First-principles data

Ag₂InSn₃ (Fmm2) was studied in r²SCAN (remark: doubtful), where its E_mix (ref. AgIn₂ and AgSn₂, both I4/mcm) equals -2.143 meV/atom.